Calculated properties

Task: estimate the r2SCAN+rVV10 with HSE06 band edges result for Sb vacancy in Al2BiSb (I-42d).
Answer: transition level above valence band (+1/-1) 0.39 eV, transition level below conduction band (+1/-1) 0.88 eV, transition level above valence band (-1/-2) 1.08 eV, transition level below conduction band (-1/-2) 0.18 eV, transition level above valence band (-2/-3) 1.15 eV and transition level below conduction band (-2/-3) 0.11 eV

Q: What does r2SCAN with HSE06 band edges give for the Cu vacancy in La3CuO2S3 (Pnma) (remark: further charges may be stable)?
A: The transition level above valence band (0/-1) is 0.12 eV and the transition level below conduction band (0/-1) is 1.71 eV.

Q: What does HSE06 give for Se on Cl's site in C7H6Cl2N4 (P21/c) (site 4e at 0.39 0.1 0.78)?
A: The transition level above valence band (+1/0) is 0.71 eV, the transition level below conduction band (+1/0) is 2.94 eV, the transition level above valence band (0/-1) is 2.46 eV and the transition level below conduction band (0/-1) is 1.19 eV.

Task: estimate the r2SCAN with HSE06 band edges result for the Cu vacancy in SrCuScSe2S (Cmcm).
Answer: transition level above valence band (0/-1) 0.02 eV and transition level below conduction band (0/-1) 1.59 eV